First-principles data

At the r2SCAN level, Hf4ScNb11C16 (Immm) shows a lattice constant a of 6.395 Å, a lattice constant b of 9.048 Å and a lattice constant c of 12.80 Å.

At the PBEsol level, LiYCu2P2(10-10) (P-3m1) (13.6 Å film) shows a theoretical band gap of 0.00 eV.